At the r²SCAN+U level, Sr3NiFe2O9 (P-3m1, #164) shows a nickel site moment of 1.30 μB and an iron site moment of 3.21 μB. At the r²SCAN+rVV10 level, CuTi2Te4 (Fd-3m, #227) shows a copper site moment of -0.03 μB, a titanium site moment of 0.57 μB and a tellurium site moment of -0.05 μB. According to r2SCAN meta-GGA, NiCrTe3 (R-3, #148) has a nickel site moment of 0.85 μB, a chromium site moment of 3.28 μB and a tellurium site moment of -0.07 μB. According to r2SCAN meta-GGA, KLiCrSe3 (P21/m, #11) has a chromium site moment of 2.79 μB. According to r2SCAN meta-GGA, NiPd4Cu (P4/mmm, #123) has a nickel site moment of 1.11 μB. At the r²SCAN+U level, V2P5O16 (P2/c, #13) shows a vanadium site moment of 1.20 μB. According to r2SCAN meta-GGA, Fe3Co4Ge (P4/mmm, #123) has a cobalt site moment of 1.78 μB. At the r2SCAN meta-GGA level, PuPO (Cmcm) shows a plutonium site moment of 4.15 μB, a phosphorus site moment of -0.04 μB and an oxygen site moment of -0.05 μB.